Calculated properties

formula	symmetry	method	remark	E_form [eV/atom]
In2Ga2AsSb3	P3m1	DFT (LDA)	-	-0.08
Bi2ScS4Cl	C2/m	DFT-r2SCAN	-	-1.12
Ti3MoCo2Cu2	P4mm	DFT-HSE06	-	0.07
KIrS2	P-3m1	SevenNet-0 (machine-learned potential)	-	-0.62
Zr2BP	Cmcm	DFT-PBEsol	-	-0.99
LiGaTe2	I4/mcm	PET-MAD-S 1.6 (machine-learned potential)	-	-0.63
Sr6SnSiO2	P4/mmm	DFT-HSE06	doubtful: it includes the strain energy of another functional's geometry	-1.47
ScWB2	Amm2	DFT-PBEsol	-	-0.59